DFT results

Task: estimate the HSE12s result for As3 Ga6 P2 Sb1 [Pmm2].
Answer: calculated VBM–CBM gap 1.12 eV

Q: What does hybrid DFT (HSE06) give for a Mg2 N3 Ta1(110) slab [C2/c] (14.9 Å thin film)?
A: The calculated minimum direct band gap is 2.962 eV.

Q: What does hybrid DFT (HSE06) give for a V_I^0 center (site 1 of 3) in I5 K1 Rb4 [Immm] (30-atom simulation cell, with respect to the elemental phases) (remark: doubtful: it includes the strain energy of another functional's geometry)?
A: The formation enthalpy is 3.81 eV.

Q: What does DFT (r2SCAN) give for a V_Cs^0 center in Cs2 H6 Mn1 Na1 [P-3m1] (30 atoms per supercell)?
A: The mean outward relaxation of the nearest neighbours around the defect is 0.162 angstrom and the greatest distance moved by any host atom is 0.321 angstrom.

Task: estimate the MACE-MPA-0 (machine-learned potential) result for a V_Pd^0 center (next to 1 Al, 6 Pd and 7 Sc) in Al1 Pd3 Sc2 [P-3m1] (48-atom simulation cell, with respect to the elemental phases).
Answer: formation enthalpy 2.09 eV

Task: estimate the BEEF-vdW result for a Ge_Tl center in Pd2 Se3 Tl1 [P-3m1] (on 1 of 6 sublattice sites).
Answer: substitutional energy 1.14 eV

Q: What does PET-MAD-S 1.6 (machine-learned potential) give for Mg substituting for Al (next to 2 P and 2 Sb) in Al3PAsSb [C2221] (1 in 12)?
A: The substitutional energy is 0.47 eV.

Task: estimate the hybrid DFT (HSE06) result for the (110) surface of Mn2RuSn [F-43m] (4.3 Å film).
Answer: calculated VBM–CBM gap 0.00 eV